Computed values

## Cu2CaO3 in Pmmn, orthorhombic
r2SCAN+rVV10 results
density of states within about 0.4 eV of the Fermi level: 0.274 states/eV per atom

## Pb4GeTe5 in I4, tetragonal
LDA results
remark: doubtful: it includes the strain energy of another functional's geometry
formation energy: -0.28 eV/atom

## SnPbS3 in Pnma, orthorhombic, Bi substitutional on Sn, 1 of 8 replaced
optPBE-vdW results
remark: doubtful
net spin moment of the cell: 0.380 μB
largest spin moment on one atom: 0.034 μB

## FeRuSr2O6 in C2/m, monoclinic, neutral Sr vacancy, 40-atom host supercell
GAM results
remark: doubtful: the moment doesn't fit the electron count, so bands are partly filled on this k-mesh
computed gap between filled and empty levels: 0.000 eV

## Ta5Si3 in Fmmm, Cu substituting for Si (10-fold site), 1 in 12
GAM results
density of states within about 0.4 eV of the Fermi level: 0.306 states/eV per atom

## CaPdGe in P21/c, (010) surface, 5.7 Å film
HSE06 results
computed band gap: 0.00 eV

## La2Sc2BiSb in I4mm
r²SCAN results
bulk modulus: 63 GPa

## PdRb2Cl4F2 in C2/m, monoclinic, Ba substitutional on Rb, 1 of 8 replaced
HSE06 results
remark: doubtful: a missing or small moment may come from starting with too little spin, or none
computed widest gap near the Fermi level: 2.188 eV
net spin moment of the cell: 0.000 μB
largest spin moment on one atom: 0.000 μB